Relaxed structures from a DFT study of the reaction SnCl4(g) → SnCl3* + Cl* (dissociative adsorption) at the two atoms of one dimer (bare Ge and bare Ge) on otherwise H-covered Ge(001)-2×1

They can include metastable forms and reference structures, such as a clean host or a free molecule. Learned potentials proposed many of the starting structures, and made any amorphous part.

A slab (Cl4Ge112H46Sn), relaxed in r2SCAN+rVV10 with the first 64 atoms held:
163
Lattice="16.001 0 0 0 16.001 0 0 0 27.5" pbc="T T F"
H 2 0.829 6
H 6 0.829 6
H 10.001 0.829 6
H 14.001 0.829 6
H 2 3.171 6
H 6 3.171 6
H 10.001 3.171 6
H 14.001 3.171 6
H 2 4.829 6
H 6 4.829 6
H 10.001 4.829 6
H 14.001 4.829 6
H 2 7.171 6
H 6 7.171 6
H 10.001 7.171 6
H 14.001 7.171 6
H 2 8.83 6
H 6 8.83 6
H 10.001 8.83 6
H 14.001 8.83 6
H 2 11.172 6
H 6 11.172 6
H 10.001 11.172 6
H 14.001 11.172 6
H 2 12.83 6
H 6 12.83 6
H 10.001 12.83 6
H 14.001 12.83 6
H 2 15.172 6
H 6 15.172 6
H 10.001 15.172 6
H 14.001 15.172 6
Ge 2 2 7
Ge 6 2 7
Ge 10.001 2 7
Ge 14.001 2 7
Ge 2 6 7
Ge 6 6 7
Ge 10.001 6 7
Ge 14.001 6 7
Ge 2 10.001 7
Ge 6 10.001 7
Ge 10.001 10.001 7
Ge 14.001 10.001 7
Ge 2 14.001 7
Ge 6 14.001 7
Ge 10.001 14.001 7
Ge 14.001 14.001 7
Ge 0 2 8.414
Ge 4 2 8.414
Ge 8.001 2 8.414
Ge 12.001 2 8.414
Ge 0 6 8.414
Ge 4 6 8.414
Ge 8.001 6 8.414
Ge 12.001 6 8.414
Ge 0 10.001 8.414
Ge 4 10.001 8.414
Ge 8.001 10.001 8.414
Ge 12.001 10.001 8.414
Ge 0 14.001 8.414
Ge 4 14.001 8.414
Ge 8.001 14.001 8.414
Ge 12.001 14.001 8.414
Ge 4.032 0 9.824
Ge 7.967 0 9.824
Ge 12.033 0 9.822
Ge 15.972 0 9.822
Ge 4.029 3.999 9.821
Ge 7.965 4.002 9.825
Ge 12.036 3.999 9.819
Ge 15.975 4 9.821
Ge 4.028 8 9.824
Ge 7.964 8.001 9.825
Ge 12.034 8.001 9.821
Ge 15.975 8.001 9.823
Ge 4.028 12.002 9.821
Ge 7.966 12.001 9.824
Ge 12.035 12.002 9.819
Ge 15.975 12.002 9.821
Ge 10 -0.001 11.148
Ge 10.004 3.992 11.142
Ge 10 8.001 11.145
Ge 10.002 12.007 11.142
Ge 2.001 0 11.151
Ge 2.002 4.002 11.154
Ge 2.001 8.001 11.158
Ge 2.001 11.999 11.153
Ge 5.999 0 11.325
Ge 14.002 -0.001 11.319
Ge 5.993 3.998 11.323
Ge 14.005 3.993 11.313
Ge 5.995 8 11.326
Ge 14.003 8.001 11.317
Ge 5.993 12.004 11.321
Ge 14.005 12.008 11.313
Ge 2.001 2.001 12.514
Ge 10.001 1.998 12.513
Ge 2.006 6 12.521
Ge 10.003 5.997 12.504
Ge 2.005 10.002 12.521
Ge 10.008 10.005 12.506
Ge 2.001 14.001 12.514
Ge 10.002 14.001 12.514
Ge 5.995 2.001 12.789
Ge 14.006 1.998 12.781
Ge 5.971 5.997 12.787
Ge 14.018 5.994 12.768
Ge 5.972 10.005 12.785
Ge 14.019 10.008 12.769
Ge 5.995 14.001 12.789
Ge 14.006 14.002 12.782
Ge 8.102 5.957 14.047
Ge 8.103 10.047 14.045
Ge 0.12 2.001 14.073
Ge 3.877 2.004 14.08
Ge 8.119 1.999 14.072
Ge 11.887 1.996 14.067
Ge 0.118 5.998 14.072
Ge 3.871 6.005 14.105
Ge 11.902 5.956 14.054
Ge 0.118 10.004 14.073
Ge 3.871 9.996 14.103
Ge 11.904 10.047 14.057
Ge 0.12 14.001 14.074
Ge 3.878 13.998 14.08
Ge 8.119 14.003 14.073
Ge 11.887 14.004 14.069
Ge 8.773 8.002 15.212
Ge 0.751 0 15.334
Ge 3.246 0 15.337
Ge 8.756 0 15.336
Ge 11.251 0 15.334
Ge 0.747 3.999 15.338
Ge 8.761 3.99 15.348
Ge 11.252 3.985 15.343
Ge 0.729 8.001 15.332
Ge 11.284 8.001 15.261
Ge 0.748 12.002 15.338
Ge 8.76 12.013 15.349
Ge 11.252 12.016 15.348
Ge 3.242 3.997 15.352
Ge 3.219 8.002 15.363
Ge 3.244 12.004 15.351
H 0.211 0 16.774
H 3.78 0.001 16.779
H 8.219 0 16.777
H 11.79 0.001 16.773
H 0.198 3.998 16.774
H 3.767 3.983 16.795
H 8.23 4.002 16.786
H 11.802 4.002 16.777
H 0.176 8 16.765
H 3.709 8.006 16.811
H 0.2 12.002 16.775
H 3.771 12.017 16.794
H 8.226 11.999 16.786
H 11.8 12.001 16.782
Cl 11.953 8.001 17.339
Cl 6.041 6.15 17.518
Sn 7.52 7.99 17.51
Cl 6.056 9.839 17.568
Cl 8.509 7.952 19.615

A slab (Cl4Ge112H46Sn), relaxed in r2SCAN+rVV10 with the first 64 atoms held:
163
Lattice="16.001 0 0 0 16.001 0 0 0 27.5" pbc="T T F"
H 2 0.829 6
H 6 0.829 6
H 10.001 0.829 6
H 14.001 0.829 6
H 2 3.171 6
H 6 3.171 6
H 10.001 3.171 6
H 14.001 3.171 6
H 2 4.829 6
H 6 4.829 6
H 10.001 4.829 6
H 14.001 4.829 6
H 2 7.171 6
H 6 7.171 6
H 10.001 7.171 6
H 14.001 7.171 6
H 2 8.83 6
H 6 8.83 6
H 10.001 8.83 6
H 14.001 8.83 6
H 2 11.172 6
H 6 11.172 6
H 10.001 11.172 6
H 14.001 11.172 6
H 2 12.83 6
H 6 12.83 6
H 10.001 12.83 6
H 14.001 12.83 6
H 2 15.172 6
H 6 15.172 6
H 10.001 15.172 6
H 14.001 15.172 6
Ge 2 2 7
Ge 6 2 7
Ge 10.001 2 7
Ge 14.001 2 7
Ge 2 6 7
Ge 6 6 7
Ge 10.001 6 7
Ge 14.001 6 7
Ge 2 10.001 7
Ge 6 10.001 7
Ge 10.001 10.001 7
Ge 14.001 10.001 7
Ge 2 14.001 7
Ge 6 14.001 7
Ge 10.001 14.001 7
Ge 14.001 14.001 7
Ge 0 2 8.414
Ge 4 2 8.414
Ge 8.001 2 8.414
Ge 12.001 2 8.414
Ge 0 6 8.414
Ge 4 6 8.414
Ge 8.001 6 8.414
Ge 12.001 6 8.414
Ge 0 10.001 8.414
Ge 4 10.001 8.414
Ge 8.001 10.001 8.414
Ge 12.001 10.001 8.414
Ge 0 14.001 8.414
Ge 4 14.001 8.414
Ge 8.001 14.001 8.414
Ge 12.001 14.001 8.414
Ge 4.03 0 9.823
Ge 7.968 0 9.823
Ge 12.034 0 9.825
Ge 15.97 0 9.824
Ge 4.026 3.999 9.821
Ge 7.966 4 9.82
Ge 12.036 4.001 9.824
Ge 15.973 3.999 9.821
Ge 4.026 8 9.824
Ge 7.967 8.001 9.822
Ge 12.037 8 9.825
Ge 15.973 8.001 9.824
Ge 4.026 12.001 9.821
Ge 7.966 12.002 9.82
Ge 12.036 11.999 9.825
Ge 15.973 12.001 9.822
Ge 10 0 11.149
Ge 9.999 3.993 11.144
Ge 10.001 8 11.146
Ge 9.998 12.008 11.143
Ge 1.999 0 11.152
Ge 1.999 4.002 11.154
Ge 1.999 8.001 11.159
Ge 1.999 11.998 11.155
Ge 5.999 0 11.319
Ge 14.002 0 11.325
Ge 5.996 3.993 11.314
Ge 14.008 3.997 11.322
Ge 5.998 8.001 11.318
Ge 14.006 8.001 11.327
Ge 5.996 12.008 11.314
Ge 14.008 12.003 11.323
Ge 1.999 2 12.515
Ge 10 1.999 12.515
Ge 1.993 5.999 12.522
Ge 9.996 5.997 12.506
Ge 1.994 10.001 12.523
Ge 9.997 10.004 12.505
Ge 1.999 14 12.515
Ge 9.998 14.002 12.516
Ge 5.995 1.998 12.783
Ge 14.006 2 12.79
Ge 5.983 5.993 12.77
Ge 14.029 5.997 12.786
Ge 5.983 10.007 12.77
Ge 14.031 10.004 12.788
Ge 5.996 14.003 12.783
Ge 14.006 14 12.79
Ge 11.899 5.955 14.049
Ge 11.9 10.046 14.047
Ge 0.123 2.003 14.082
Ge 3.88 2 14.075
Ge 8.115 1.996 14.07
Ge 11.882 1.998 14.074
Ge 0.128 6.005 14.105
Ge 3.881 5.996 14.073
Ge 8.098 5.955 14.057
Ge 0.129 9.996 14.108
Ge 3.882 10.003 14.074
Ge 8.099 10.045 14.057
Ge 0.123 13.997 14.081
Ge 3.881 14 14.075
Ge 8.114 14.004 14.073
Ge 11.882 14.003 14.073
Ge 11.229 8.001 15.215
Ge 0.754 -0.001 15.338
Ge 3.249 -0.001 15.336
Ge 8.751 0 15.336
Ge 11.246 -0.001 15.338
Ge 3.251 3.999 15.34
Ge 8.75 3.985 15.347
Ge 3.271 7.999 15.333
Ge 8.719 8 15.263
Ge 3.253 12.002 15.34
Ge 8.751 12.014 15.348
Ge 11.242 12.013 15.348
Ge 0.755 3.997 15.353
Ge 11.242 3.988 15.351
Ge 0.782 7.999 15.365
Ge 0.757 12.004 15.354
H 0.219 -0.001 16.78
H 3.789 0 16.776
H 8.213 0 16.776
H 11.782 -0.001 16.779
H 0.227 3.985 16.795
H 3.8 3.999 16.776
H 8.2 4.001 16.781
H 11.776 4.002 16.788
H 0.293 7.995 16.813
H 3.823 8 16.766
H 0.231 12.02 16.797
H 3.803 12.003 16.775
H 8.207 11.99 16.784
H 11.775 12.004 16.786
Cl 8.051 7.999 17.342
Sn 12.477 8.022 17.516
Cl 13.963 9.857 17.509
Cl 13.936 6.169 17.586
Cl 11.485 8.081 19.619

A slab (Cl4Ge112H46Sn), relaxed in r2SCAN+rVV10 with the first 64 atoms held:
163
Lattice="16.001 0 0 0 16.001 0 0 0 30" pbc="T T F"
H 2 0.829 6
H 6 0.829 6
H 10.001 0.829 6
H 14.001 0.829 6
H 2 3.171 6
H 6 3.171 6
H 10.001 3.171 6
H 14.001 3.171 6
H 2 4.829 6
H 6 4.829 6
H 10.001 4.829 6
H 14.001 4.829 6
H 2 7.171 6
H 6 7.171 6
H 10.001 7.171 6
H 14.001 7.171 6
H 2 8.83 6
H 6 8.83 6
H 10.001 8.83 6
H 14.001 8.83 6
H 2 11.172 6
H 6 11.172 6
H 10.001 11.172 6
H 14.001 11.172 6
H 2 12.83 6
H 6 12.83 6
H 10.001 12.83 6
H 14.001 12.83 6
H 2 15.172 6
H 6 15.172 6
H 10.001 15.172 6
H 14.001 15.172 6
Ge 2 2 7
Ge 6 2 7
Ge 10.001 2 7
Ge 14.001 2 7
Ge 2 6 7
Ge 6 6 7
Ge 10.001 6 7
Ge 14.001 6 7
Ge 2 10.001 7
Ge 6 10.001 7
Ge 10.001 10.001 7
Ge 14.001 10.001 7
Ge 2 14.001 7
Ge 6 14.001 7
Ge 10.001 14.001 7
Ge 14.001 14.001 7
Ge 0 2 8.414
Ge 4 2 8.414
Ge 8.001 2 8.414
Ge 12.001 2 8.414
Ge 0 6 8.414
Ge 4 6 8.414
Ge 8.001 6 8.414
Ge 12.001 6 8.414
Ge 0 10.001 8.414
Ge 4 10.001 8.414
Ge 8.001 10.001 8.414
Ge 12.001 10.001 8.414
Ge 0 14.001 8.414
Ge 4 14.001 8.414
Ge 8.001 14.001 8.414
Ge 12.001 14.001 8.414
Ge 4.032 0 9.824
Ge 7.967 0 9.824
Ge 12.033 0 9.823
Ge 15.972 0 9.822
Ge 4.028 3.999 9.821
Ge 7.964 4.001 9.824
Ge 12.036 3.999 9.819
Ge 15.975 4 9.821
Ge 4.028 8 9.824
Ge 7.964 8.001 9.825
Ge 12.034 8.001 9.821
Ge 15.975 8.001 9.823
Ge 4.028 12.002 9.821
Ge 7.965 12 9.824
Ge 12.035 12.002 9.82
Ge 15.974 12.002 9.821
Ge 10.001 0 11.148
Ge 10.004 3.991 11.142
Ge 10 8 11.144
Ge 10.002 12.008 11.142
Ge 2.001 0 11.151
Ge 2.001 4.002 11.154
Ge 2.001 8 11.158
Ge 2.001 11.999 11.153
Ge 5.999 0.001 11.325
Ge 14.002 -0.001 11.318
Ge 5.993 3.998 11.323
Ge 14.005 3.993 11.313
Ge 5.995 7.999 11.326
Ge 14.003 8.001 11.317
Ge 5.993 12.004 11.321
Ge 14.005 12.008 11.313
Ge 2.001 2.001 12.514
Ge 10.001 1.998 12.514
Ge 2.007 6 12.522
Ge 10.006 5.996 12.502
Ge 2.005 10.002 12.52
Ge 10.004 10.004 12.505
Ge 2.001 14.001 12.514
Ge 10.001 14.002 12.513
Ge 5.995 2.001 12.79
Ge 14.006 1.997 12.781
Ge 5.971 5.997 12.787
Ge 14.019 5.993 12.768
Ge 5.971 10.004 12.785
Ge 14.018 10.008 12.769
Ge 5.995 14.001 12.789
Ge 14.006 14.003 12.782
Ge 8.104 5.955 14.043
Ge 8.101 10.047 14.047
Ge 0.12 2 14.073
Ge 3.877 2.003 14.08
Ge 8.119 1.999 14.073
Ge 11.887 1.994 14.068
Ge 0.118 5.998 14.072
Ge 3.871 6.005 14.107
Ge 11.904 5.955 14.053
Ge 0.118 10.004 14.072
Ge 3.87 9.996 14.102
Ge 11.903 10.046 14.055
Ge 0.12 14.001 14.074
Ge 3.877 13.998 14.08
Ge 8.119 14.003 14.072
Ge 11.886 14.004 14.069
Ge 8.774 8 15.21
Ge 0.751 0 15.334
Ge 3.246 0 15.337
Ge 8.755 0 15.336
Ge 11.25 -0.001 15.334
Ge 0.746 3.999 15.337
Ge 8.763 3.99 15.347
Ge 11.253 3.985 15.343
Ge 0.728 8.001 15.331
Ge 11.284 8 15.259
Ge 0.748 12.002 15.338
Ge 8.759 12.013 15.349
Ge 11.251 12.016 15.346
Ge 3.242 3.996 15.353
Ge 3.218 8.002 15.362
Ge 3.244 12.004 15.351
H 0.211 0 16.774
H 3.78 0.001 16.779
H 8.219 -0.001 16.777
H 11.79 -0.001 16.774
H 0.197 3.998 16.773
H 3.765 3.98 16.796
H 8.232 4.004 16.785
H 11.803 4.002 16.776
H 0.175 8 16.765
H 3.707 8.01 16.811
H 0.2 12.002 16.775
H 3.771 12.016 16.794
H 8.225 12.001 16.787
H 11.798 12 16.78
Cl 11.95 7.997 17.339
Cl 6.025 6.138 17.47
Sn 7.52 7.965 17.508
Cl 6.074 9.826 17.605
Cl 8.503 7.859 19.613
